DFT results

| Formula | Symmetry | Case | Theory | Remark | Result | experiment |
|---|---|---|---|---|---|---|
| PdNiSi2 | P21/m | -0.75% biaxial strain in the (001) plane | DFT (PBEsol) | - | electronic density of states near the Fermi level (within about 0.2 eV) 0.321 states/eV per atom; strain energy Es 1.324 meV per atom; average in-plane stress (σxx + σyy)/2 (tensile > 0) -2.002 GPa | - |
| HfN | P-6m2 | - | DFT (PBE) | - | electronic density of states near the Fermi level (within about 0.2 eV) 0.759 states/eV per atom; Fermi velocity averaged over the Fermi surface 3.440 10⁵ m/s | - |
| Pb2ZrRuO6 | I4mm | - | TPSS | - | electronic density of states near the Fermi level (within about 0.2 eV) 0.267 states/eV per atom; spin polarization near EF -98.22 %; highest spin moment of any atom 1.385 μ_B | - |
| β-titanium | - | - | DFT (LDA) | - | electronic density of states near the Fermi level (within about 0.2 eV) 1.995 states/eV per atom; Fermi velocity averaged over the Fermi surface 3.282 10⁵ m/s; C11 110.5 GPa; C12 123.7 GPa; C44 33.55 GPa | - |
| MnSnSe3 | R3 | -2% uniaxial strain along [0001] | DFT (PBEsol) | - | electronic density of states near the Fermi level (within about 0.2 eV) 0.407 states/eV per atom; spin polarization near EF 12.68 %; highest spin moment of any atom 3.828 μ_B | - |
| PtCu4 | R-3m | - | DFT (LDA) | - | electronic density of states near the Fermi level (within about 0.2 eV) 0.339 states/eV per atom | - |
| CuAl | Pm-3m | at the lattice parameters of NiAl | DFT (r2SCAN) | - | electronic density of states near the Fermi level (within about 0.2 eV) 0.255 states/eV per atom; Fermi velocity averaged over the Fermi surface 9.036 10⁵ m/s; Hill shear modulus 36.34 GPa; E_VRH 102.8 GPa; C11 205.8 GPa; C12 199.1 GPa | unstrained CuAl (body-centred orthorhombic): Young's modulus = 138 GPa |
| AuCdSn2 | P-3m1 | (10-10) plane strained biaxially by +3%, remaining dimensions unchanged | DFT (PBEsol) | - | electronic density of states near the Fermi level (within about 0.2 eV) 0.387 states/eV per atom; average in-plane stress (σxx + σyy)/2 (tensile > 0) 3.410 GPa | - |
| CuZr2 | C2/m | -1.2% equibiaxial strain in (010) | r²SCAN+rVV10 | - | electronic density of states near the Fermi level (within about 0.2 eV) 0.918 states/eV per atom | - |
| C15 HfW2 | Fd-3m | - | LDA+SOC | - | electronic density of states near the Fermi level (within about 0.2 eV) 0.493 states/eV per atom | - |
| RuRh | C2 | +0.5% equibiaxial strain in (010) | DFT (LDA) | - | electronic density of states near the Fermi level (within about 0.2 eV) 0.980 states/eV per atom | - |
| 4H-gold | - | - | DFT (LDA) | - | electronic density of states near the Fermi level (within about 0.2 eV) 0.249 states/eV per atom | - |
| CuNiO2 | P4/mmm | - | DFT (PBEsol) | doubtful | electronic density of states near the Fermi level (within about 0.2 eV) 0.811 states/eV per atom; Fermi velocity averaged over the Fermi surface 4.277 10⁵ m/s | - |
| Ag2PdAl | P3m1 | under an applied pressure of 2.5 GPa | LDA (VWN) | - | electronic density of states near the Fermi level (within about 0.2 eV) 0.323 states/eV per atom | - |
| MnIrB2P2 | P1 | - | DFT (PBEsol) | doubtful | electronic density of states near the Fermi level (within about 0.2 eV) 0.192 states/eV per atom | - |
| tetragonal yttrium dicarbide | I4/mmm | (100) plane strained biaxially by +3%, remaining dimensions unchanged | DFT (PBE) | - | electronic density of states near the Fermi level (within about 0.2 eV) 0.288 states/eV per atom; Fermi velocity averaged over the Fermi surface 8.529 10⁵ m/s; average in-plane stress (σxx + σyy)/2 (tensile > 0) 8.586 GPa | - |